Simulation summary

pristine Mo(110), F atom (bonded to C) of intact adsorbed CF3, θ = 0.89 nm⁻² / PBEsol ΔSCF on r²SCAN+rVV10 geometries (remark: not checked against measurements) / F 1s BE shift (after adding the work function of the surface without adsorbates, reference: F attached to H in HF vapor): -2.59 eV
bare β-Si3N4(0001), F atom (bonded to Si, and to Si of the surface; one of 2 alike) of intact adsorbed SiF4, coverage 0.67 per nm² / HSE06 ΔSCF on r²SCAN+rVV10 geometries (remark: not checked against measurements; the surface is metastable, as it has a lower form; partly dissociated, with a bond stretched by over 18%; at best metastable, as a reacted form is lower) / EB(F 1s) − EB(F 1s, F bonded to Si in SiF4 gas): -1.07 eV
clean (010)-oriented NiSi surface (Pnma convention, b shorter than a and c), F atom (bonded to Si of the surface) of reacted hexafluorobutadiene (split into C4F5 (on Ni and Si) and F (on Si)), θ = 0.89 nm⁻² / r²SCAN ΔSCF on r²SCAN+rVV10 geometries (remark: not checked against measurements; the thin slab distorts; the surface is metastable, as it has a lower form; other products may be lower) / EB(F 1s) plus adsorbate-free surface work function, minus EB of F bonded to C in gaseous C4F6 (F–C 1.35 Å): -4.02 eV / initial-state part of the F 1s shift (relative to F bonded to C in gaseous C4F6, F-C 1.35 Å, after adding the adsorbate-free surface's work function): -1.28 eV / final-state (screening) part of the F 1s shift (relative to F bonded to C in gaseous C4F6, F-C 1.35 Å, after adding the adsorbate-free surface's work function): -2.74 eV
monoclinic HfO2 [P21/c], F on O's site next to La on Hf's site, charge -2, on the O site with 3 Hf at 2.04 to 2.14 Å, atom: F with 3 Hf at 2.07 to 2.74 Å, 2 O at 2.29 to 2.44 Å and 1 La at 2.42 Å, part of the defect / PBEsol ΔSCF on r²SCAN geometries (remark: such values missed their lab check, which had only other elements) / F 1s binding energy minus that of fluorine substituting for oxygen in charge state +1: -1.52 eV
pristine (101) facet of anatase TiO2, F atom (bonded to Cl) of intact adsorbed ClF3, θ = 0.86 nm⁻² / PBEsol ΔSCF on r²SCAN+rVV10 geometries (remark: not checked against measurements; at best metastable, as a reacted form is lower; less sure, as electrons probably drifted into a level that the hole pulls down) / ΔBE(F 1s) vs. F bonded to Cl at 1.61 Å in ClF3(g): -3.93 eV
bare RuAl(110) surface, F atom (bonded to Al and Ru of the surface) of reacted ClF3 (split into Cl (on Al and Ru), F (on Al and Ru) and 2 × F (on Al)), θ = 1.00 nm⁻² / PBEsol ΔSCF on r²SCAN+rVV10 geometries (remark: not checked against measurements; other products may be lower) / ΔEB(F 1s) + Φ(adsorbate-free surface), relative to the average over 3 F bonded to Cl in gaseous ClF3: -4.15 eV
OH/H-terminated Si(100)-(2×1) (one of each per dimer, all OH on the same side of the dimer row), F atom (bonded to Si of the surface) of reacted hexafluorobutadiene (split into C4F5 (on Si) and F (on Si)), θ = 0.85 nm⁻² / HSE06 ΔSCF on r²SCAN+rVV10 geometries (remark: not checked against measurements; the surface is metastable, as it has a lower form; other products may be lower) / F 1s core-electron binding-energy shift relative to molecular C4F6 in the gas phase, F bound to C at 1.35 Å: -3.66 eV
bare α-Al2O3(0001), F atom (bonded to C; one of 2 alike) of intact adsorbed CF2, coverage 0.73 per nm² / r²SCAN ΔSCF on r²SCAN+rVV10 geometries (remark: not checked against measurements; at best metastable, as a reacted form is lower; less sure, as electrons probably drifted into a level that the hole pulls down) / EB(F 1s) − EB(F 1s, F bonded to C in CF2 gas): -1.88 eV / final-state effect on the F 1s core-electron binding energy shift from F bonded to C in gaseous CF2: -1.75 eV
O-covered Ir(111) (0.25 ML, fcc sites, 2×2), F atom (bonded to Ti; one of 2 alike) of intact adsorbed TiF4, θ = 0.98 nm⁻² / RPBE ΔSCF on r²SCAN+rVV10 geometries (remark: not checked against measurements; partly dissociated, with a bond stretched by over 18%; a bond of the surface opens) / F 1s BE shift (after adding the work function of the surface without adsorbates, reference: F attached to Ti in TiF4 vapor): -4.08 eV
bare GaN(10-10), F atom (in C5HF6O2; bonded to C, and to Ga of the surface) of reacted hexafluoroacetylacetone (enol) (split into C5HF6O2 (on Ga and N) and H (on N)), coverage 1.01 per nm² / PBEsol ΔSCF on r²SCAN+rVV10 geometries (remark: not checked against measurements; other products may be lower) / ΔEB(F 1s) vs. F bonded to C in gas-phase Hhfac, mean of 3 alike atoms: -2.01 eV